Computed values

formula	space group	case	functional	remark	result	measured
trirutile ZnTa$_2$O$_6$	-	W$_{Ta}$ defect	r²SCAN with HSE06 band edges	-	transition level above valence band (+1/0) 3.37 eV; transition level below conduction band (+1/0) 1.10 eV; transition level above valence band (0/-1) 3.61 eV; transition level below conduction band (0/-1) 0.86 eV; transition level above valence band (-1/-2) 3.93 eV; transition level below conduction band (-1/-2) 0.54 eV	-
monoclinic Ca2 La1 Nb1 O6	No. 7	La$_{Nb}$ defect	r²SCAN with HSE06 band edges	-	transition level above valence band (+2/-1) 1.30 eV; transition level below conduction band (+2/-1) 3.80 eV	-
Lu$_3$Ga$_5$O$_{12}$ garnet	-	Mn$_{Ga}$ defect, 24d site (0.38, 0, 0.25)	r²SCAN with HSE06 band edges	-	transition level above valence band (+4/+3) 0.06 eV; transition level below conduction band (+4/+3) 5.14 eV; transition level above valence band (+3/+2) 0.41 eV	-
Ge-I	-	Te$_{Ge}$ defect	DD-RSH-CAM	further charges may be stable	transition level above valence band (+2/+1) 0.47 eV; transition level below conduction band (+2/+1) 0.21 eV	Ge (Fd-3m): defect level below the conduction band 0.3 eV (for Te, donor, second of two levels), defect level below the conduction band 0.3 eV (for Te, double donor, deeper level)
hexagonal In3 O4 P1	No. 173	S$_{O}$ defect, 2b site (1/3, 2/3, 0.19)	HSE	further charges may be stable	transition level above valence band (0/-2) 1.09 eV; transition level below conduction band (0/-2) 0.09 eV	-
polar orthorhombic ZrO$_2$	-	Ru$_{i}$ defect	r²SCAN with HSE06 band edges	further charges may be stable	transition level above valence band (+3/+2) 1.92 eV; transition level below conduction band (+3/+2) 3.57 eV; transition level above valence band (+2/0) 3.43 eV; transition level below conduction band (+2/0) 2.06 eV	-
ilmenite-type MgGeO$_3$	-	Ge$_{i}$ defect	HSE	further charges may be stable	transition level above valence band (+4/+2) 3.28 eV; transition level below conduction band (+4/+2) 2.66 eV; transition level above valence band (+2/0) 4.63 eV; transition level below conduction band (+2/0) 1.31 eV	-
triclinic Bi1 Cu1 O8 W2	No. 2	Nb$_{W}$ defect	r²SCAN with HSE06 band edges	further charges may be stable	transition level above valence band (0/-1) 0.59 eV; transition level below conduction band (0/-1) 1.76 eV	-
tetragonal Ba1 Mg1 O2	No. 129	Mn$_{Mg}$ defect	r²SCAN with HSE06 band edges	-	transition level above valence band (+3/+2) 0.35 eV	-
marcasite-type FeSe$_2$	No. 58	Va$_{Se}$ defect	HSE	-	transition level above valence band (-1/-2) 1.25 eV; transition level below conduction band (-1/-2) 0.34 eV	-
yavapaiite-type BaHf(PO$_4$)$_2$	-	O$_{i}$ defect	r²SCAN with HSE06 band edges	further charges may be stable	transition level above valence band (+2/+1) 0.16 eV	-
wurtzite ZnO	-	Ga$_{Zn}$ defect	r²SCAN with HSE06 band edges	further charges may be stable	transition level above valence band (+1/0) 2.49 eV	ZnO (P63mc): defect level below the conduction band 0.055 eV (for Ga, shallow donor)
orthorhombic Ba1 Cu1 Se1 Te2 Y1	No. 63	H$_{i}$ defect	HSE	further charges may be stable	transition level above valence band (+1/-1) 0.70 eV; transition level below conduction band (+1/-1) 0.57 eV	-
tetragonal Li3 Na1 O4 Si1	No. 88	Va$_{O}$ defect, frac. coords [0.1, 0.41, 0.45], Wyckoff symbol 16f	HSE	further charges may be stable	transition level above valence band (+2/0) 3.65 eV; transition level below conduction band (+2/0) 2.82 eV	-
hexagonal Bi1 O19 Ta7	No. 188	W$_{Ta}$ defect, Wyckoff position 2c at (1/3, 2/3, 0)	r²SCAN with HSE06 band edges	-	transition level above valence band (+1/0) 3.47 eV; transition level below conduction band (+1/0) 0.95 eV; transition level above valence band (0/-1) 3.77 eV; transition level below conduction band (0/-1) 0.64 eV; transition level above valence band (-1/-2) 4.03 eV; transition level below conduction band (-1/-2) 0.39 eV	-
cubic C	No. 227	Bi$_{C}$ defect	r²SCAN with HSE06 band edges	-	transition level above valence band (+1/0) 4.45 eV; transition level below conduction band (+1/0) 0.86 eV; transition level above valence band (0/-1) 5.22 eV; transition level below conduction band (0/-1) 0.08 eV	-